{"compound": "diamond cubic silicon", "space_group": "Fd-3m", "system": "(Bi_Si–Si_i) defect complex, charge 0, Cs symmetry, atom: the defect's Si, with 4 Si and 1 Bi as neighbours", "method": "HSE06 at r²SCAN's lattice", "remark": "further local modes may be missing", "Einstein frequency along the stiffest axis (all other atoms fixed, 64-site supercell, single k-point) [cm⁻¹]": 382}